{"formula": "one extra H2O molecule (intact or dissociated into two OH groups) in low-density a-InGaZnO4 (5.24 g/cm³)", "xc": "DFT (r2SCAN)", "remark": "a learned potential made the glass; not checked against measurements, and a related check on crystals missed", "standard deviation over sites beside voids of the energy as two hydroxyls less that as the whole molecule [eV]": 0.15}
{"formula": "H2O/2OH defect from one additional water molecule in amorphous In-Ga-Zn-O (cation composition 1:3:6)", "xc": "HISS", "remark": "a learned potential made the glass; not checked against measurements, and a related check on crystals missed", "standard deviation over sites beside voids of the energy as two hydroxyls less that as the whole molecule [eV]": 0.36}
{"formula": "one added water molecule (whole or as two hydroxyls) in amorphous In-Zn oxide (In:Zn = 1:2)", "xc": "DD-PBE0", "remark": "a learned potential made the glass; not checked against measurements, and a related check on crystals missed", "standard deviation over sites beside voids of the energy as two hydroxyls less that as the whole molecule [eV]": 0.41}
{"formula": "one added water molecule (whole or as two hydroxyls) in amorphous In-Zn oxide (In:Zn = 5:1)", "xc": "hybrid DFT (HSE06)", "remark": "a learned potential made the glass; not checked against measurements, and a related check on crystals missed", "standard deviation over sites beside voids of the energy as two hydroxyls less that as the whole molecule [eV]": 0.38}
{"formula": "one added water molecule (whole or as two hydroxyls) in amorphous In-Ga-Zn oxide (In:Ga:Zn = 3:2:1)", "xc": "HISS", "remark": "a learned potential made the glass; not checked against measurements, and a related check on crystals missed", "standard deviation over sites beside voids of the energy as two hydroxyls less that as the whole molecule [eV]": 0.44}
{"formula": "H2O/2OH defect from one additional water molecule in amorphous In-Ga-Zn-O (cation composition 2:1:2)", "xc": "HISS", "remark": "a learned potential made the glass; not checked against measurements, and a related check on crystals missed", "standard deviation over sites beside voids of the energy as two hydroxyls less that as the whole molecule [eV]": 0.39}
{"formula": "H2O/2OH defect from one additional water molecule in amorphous In-Ga-Zn-O (cation composition 5:1:6)", "xc": "DD-PBE0", "remark": "a learned potential made the glass; not checked against measurements, and a related check on crystals missed", "standard deviation over sites beside voids of the energy as two hydroxyls less that as the whole molecule [eV]": 0.38}
{"formula": "one added water molecule (whole or as two hydroxyls) in amorphous In-Zn oxide (In:Zn = 1:1)", "xc": "HSE06 (relaxed in HSE06)", "remark": "a learned potential made the glass; not checked against measurements, and a related check on crystals missed", "standard deviation over sites beside voids of the energy as two hydroxyls less that as the whole molecule [eV]": 0.44}
{"formula": "one added water molecule (whole or as two hydroxyls) in amorphous In-Zn oxide (In:Zn = 1:5)", "xc": "DD-PBE0", "remark": "a learned potential made the glass; not checked against measurements, and a related check on crystals missed", "standard deviation over sites beside voids of the energy as two hydroxyls less that as the whole molecule [eV]": 0.13}
{"formula": "H2O/2OH defect from one additional water molecule in amorphous In-Ga-Zn-O (cation composition 2:1:3)", "xc": "DFT (r2SCAN)", "remark": "a learned potential made the glass; not checked against measurements, and a related check on crystals missed", "standard deviation over sites beside voids of the energy as two hydroxyls less that as the whole molecule [eV]": 0.49}